DFT results

| formula | system | theory | remark | Ga 2p3/2 CLS relative to the substrate component [eV] | initial-state part of BE(Ga 2p3/2) − BE(substrate Ga 2p3/2) [eV] | screening component of the substrate-referenced gallium 2p3/2 binding-energy shift [eV] |
|---|---|---|---|---|---|---|
| OH-covered β-Ga2O3(010) (terminal hydroxyl density 5.8 nm⁻², bridging hydroxyl density 5.8 nm⁻²) | surface Ga atom (bonded to 5 O, and to O of the adsorbate; 1.8 Å below the adsorbate-free surface's top heavy atom) beside the adsorbed product of the step O-GaMe2* + N2O → O-GaMe(OMe)* + N2 (earlier: GaMe3 binds at O-H and loses Me as CH4), surface concentration Γ = 0.73 nm⁻² | r2SCAN ΔSCF on r2SCAN+rVV10 geometries | its lab check passed, but had no case like this; the product may have lower forms | -0.15 | -0.36 | 0.21 |